First-principles data

HI adsorbed on Si(100)-(2×1), with one Cl on each dimer atom, coverage 0.85 per nm², intact
functional: rev-vdW-DF2//r²SCAN+rVV10
remark: not checked against measurements
E_ads (negative for stable adsorption): -0.15 eV

HCl adsorbed on fluorinated β-Ga2O3(010), with 2.9 terminal F and 8.7 bridging F per nm², coverage 0.73 per nm², intact
functional: RPA@PBEsol//r²SCAN+rVV10
remark: not checked against measurements; partly dissociated, with a bond stretched by over 18%; the surface is metastable, as it has a lower form
E_ads (negative for stable adsorption): -0.72 eV